r2SCAN meta-GGA predicts that orthorhombic Na₂PdSiP₂ in #72 has an electrons per atom (filled shells, Pd 4d) of 9.4, a band centre from the valence band top (filled shells, Pd 4d) of -2.78 eV, an electrons per atom (filled shells, Si 3p) of 2.5, an electrons per atom (filled shells, P 3p) of 4.1 and a band centre from the valence band top (filled shells, P 3p) of -3.44 eV.

r2SCAN meta-GGA predicts that rhombohedral Ag₁₂TeO₇ in #148 has an electrons per atom (filled shells, O 2p) of 5.1 and a band centre from the Fermi level (filled shells, O 2p) of -3.64 eV.

r²SCAN+U predicts that Ni3AlO6 in P-3m1 has an electrons per atom (filled shells, Ni 3d) of 8.1, a band centre from the Fermi level (filled shells, Ni 3d) of -3.86 eV, an electrons per atom (filled shells, Al 3p) of 0.6, a band centre from the Fermi level (filled shells, Al 3p) of -4.85 eV, an electrons per atom (filled shells, O 2p) of 5.0 and a band centre from the Fermi level (filled shells, O 2p) of -4.01 eV.

r2SCAN meta-GGA predicts that HfZr2 in Pnma has an electrons per atom (filled shells, Hf 5d) of 3.0, a band centre from the Fermi level (filled shells, Hf 5d) of -1.62 eV, an electrons per atom (filled shells, Zr 4d) of 3.1 and a band centre from the Fermi level (filled shells, Zr 4d) of -1.62 eV.

r²SCAN+rVV10 gives monoclinic Bi₄MgS₇ (bismuth magnesium sulfide) in #8 an electrons per atom (filled shells, Bi 6s) of 1.9, a band centre from the valence band top (filled shells, Bi 6s) of -10.09 eV, an electrons per atom (filled shells, Bi 6p) of 2.2, an electrons per atom (filled shells, S 3p) of 4.8 and a band centre from the valence band top (filled shells, S 3p) of -2.37 eV.

r²SCAN+U predicts that Li7Ni5O12 in C2 has an electrons per atom (filled shells, Ni 3d) of 8.0, a band centre from the valence band top (filled shells, Ni 3d) of -3.90 eV, an electrons per atom (filled shells, O 2p) of 5.1 and a band centre from the valence band top (filled shells, O 2p) of -3.37 eV.

r2SCAN meta-GGA gives tetragonal SrGaN (strontium gallium nitride) in #129 an electrons per atom (filled shells, Ga 4s) of 1.2, a band centre from the Fermi level (filled shells, Ga 4s) of -5.64 eV, an electrons per atom (filled shells, Ga 4p) of 1.6, a band centre from the Fermi level (filled shells, Ga 4p) of -2.96 eV, an electrons per atom (filled shells, N 2p) of 4.5 and a band centre from the Fermi level (filled shells, N 2p) of -2.18 eV.

r2SCAN meta-GGA gives rhombohedral HgZnS₂ (mercury zinc sulfide) in #160 an electrons per atom (filled shells, Hg 5d) of 10, a band centre from the valence band top (filled shells, Hg 5d) of -6.50 eV, an electrons per atom (filled shells, Zn 3d) of 10, a band centre from the valence band top (filled shells, Zn 3d) of -6.59 eV, an electrons per atom (filled shells, S 3p) of 5.1 and a band centre from the valence band top (filled shells, S 3p) of -2.87 eV.

r2SCAN meta-GGA predicts that monoclinic Ca-Cu-In compound Ca₈Cu₂In in #12 has an electrons per atom (filled shells, Cu 3d) of 9.9, a band centre from the Fermi level (filled shells, Cu 3d) of -2.96 eV, an electrons per atom (filled shells, In 5s) of 1.7, a band centre from the Fermi level (filled shells, In 5s) of -5.10 eV, an electrons per atom (filled shells, In 5p) of 3.8 and a band centre from the Fermi level (filled shells, In 5p) of -1.16 eV.

r2SCAN meta-GGA gives hexagonal ZrNi₆Ge₆ (zirconium nickel germanide) in #191 an electrons per atom (filled shells, Zr 4d) of 3.3, a band centre from the Fermi level (filled shells, Zr 4d) of -2.88 eV, an electrons per atom (filled shells, Ni 3d) of 8.9, a band centre from the Fermi level (filled shells, Ni 3d) of -2.32 eV, an electrons per atom (filled shells, Ge 4s) of 1.4 and a band centre from the Fermi level (filled shells, Ge 4s) of -9.41 eV.

r2SCAN meta-GGA gives orthorhombic Mo-Pd-Pt compound Mo₂Pd₃Pt in #25 an electrons per atom (filled shells, Mo 4d) of 5.1, a band centre from the Fermi level (filled shells, Mo 4d) of -2.84 eV, an electrons per atom (filled shells, Pd 4d) of 9.2, a band centre from the Fermi level (filled shells, Pd 4d) of -3.63 eV, an electrons per atom (filled shells, Pt 5d) of 8.8 and a band centre from the Fermi level (filled shells, Pt 5d) of -4.08 eV.

r2SCAN meta-GGA gives rhombohedral Na₄InIr₃S₈ (sodium indium iridium sulfide) in #166 an electrons per atom (filled shells, In 5s) of 1.0, a band centre from the valence band top (filled shells, In 5s) of -6.14 eV, an electrons per atom (filled shells, In 5p) of 1.6, an electrons per atom (filled shells, Ir 5d) of 7.6, a band centre from the valence band top (filled shells, Ir 5d) of -2.43 eV and an electrons per atom (filled shells, S 3p) of 4.7.

r2SCAN meta-GGA predicts that Ti12AlSn3 in Pmmm has an electrons per atom (filled shells, Ti 3d) of 2.9, a band centre from the Fermi level (filled shells, Ti 3d) of -1.32 eV, an electrons per atom (filled shells, Al 3p) of 2.8, a band centre from the Fermi level (filled shells, Al 3p) of -2.22 eV, an electrons per atom (filled shells, Sn 5s) of 1.4 and a band centre from the Fermi level (filled shells, Sn 5s) of -8.33 eV.

r2SCAN meta-GGA gives tetragonal NH₄RbBr₂ in #141 an electrons per atom (filled shells, Rb 4p) of 6.0, a band centre from the valence band top (filled shells, Rb 4p) of -8.77 eV, an electrons per atom (filled shells, N 2p) of 4.2, a band centre from the valence band top (filled shells, N 2p) of -7.82 eV, an electrons per atom (filled shells, H 1s) of 0.5 and a band centre from the valence band top (filled shells, H 1s) of -7.82 eV.

r2SCAN meta-GGA predicts that tetragonal La₂Pd₃AuP₄ (lanthanum palladium gold phosphide) in #115 has an electrons per atom (filled shells, Au 5d) of 9.5, a band centre from the Fermi level (filled shells, Au 5d) of -5.40 eV, an electrons per atom (filled shells, P 3p) of 3.6 and a band centre from the Fermi level (filled shells, P 3p) of -4.13 eV.

r2SCAN meta-GGA gives monoclinic Sc₄Nb₂N₃S₃ in #15 an electrons per atom (filled shells, Sc 3d) of 1.6, a band centre from the Fermi level (filled shells, Sc 3d) of -3.85 eV, an electrons per atom (filled shells, Nb 4d) of 3.8, a band centre from the Fermi level (filled shells, Nb 4d) of -3.39 eV, an electrons per atom (filled shells, N 2p) of 4.2 and a band centre from the Fermi level (filled shells, N 2p) of -5.09 eV.